First-principles data

Compound; Space group; Functional; Remark; Calculated band gap [eV]
K₂AgCr₂O₈·2H₂O; P1̄; HSE06 hybrid DFT; -; 2.29
Cs₂P; P1̄; HSE06 hybrid DFT; -; 0.00
FeLa₂GeO₆; P1̄; HSE06 hybrid DFT; -; 3.57
MoTlLiCl₆; C2; HSE06 hybrid DFT; -; 1.17
C4H6BCrF5N2; C2/c; HSE06 hybrid DFT; -; 4.33
C₂₂H₂₅NO₅S; P1; HSE06 hybrid DFT; -; 4.70
In₃Ag₂RhMg₃; P6̄2m; r2SCAN meta-GGA; -; 0.00
ordered InAs₀.₇₅P₀.₂₅; Pmm2; HSE06 hybrid DFT; -; 0.64
YLaS₂; P4/mmm; HSE06 hybrid DFT; -; 0.00
K2S2; P-62m; HSE06 hybrid DFT; -; 2.57
NaCm3SiS7; P63; r2SCAN meta-GGA; -; 2.45
SnAu₄Sb₂; C2/c; HSE06 hybrid DFT; -; 0.00
CrBiO₄; Fddd; r2SCAN+U; -; 0.00
C16H15NO5; P21; HSE06 hybrid DFT; -; 4.19
Pt₃Sb₂; P3̄m1; HSE06 hybrid DFT; -; 0.00
VPd₂Se₄; C2/m; r2SCAN meta-GGA; -; 0.00
GaSrAs; Pnma; HSE06 hybrid DFT; -; 0.00
MnAg₃Br₂F₆; C2/m; HSE06 hybrid DFT; -; 0.00
C10H12N8S2Zn; C2/c; HSE06 hybrid DFT; -; 5.15
HoSCl; Pmmn; r2SCAN+rVV10; 4f levels left out; 3.19
Mg₆SeS₅; C2/m; HSE06 hybrid DFT; -; 3.53
Ba₂Te₃O₁₀; C2/m; r2SCAN meta-GGA; -; 0.68
Ca₅Ge₂Si; I4/mcm; r2SCAN meta-GGA; -; 0.00
Pd₂YbAs₂; I4/mmm; HSE06 hybrid DFT; -; 0.00